Computed values

Al4GaP2As3 (Cm) | GFN1-xTB (tight binding) | energy of mixing from Al5P2As3 and Ga5P2As3 in the Imm2 structure -20.64 meV/atom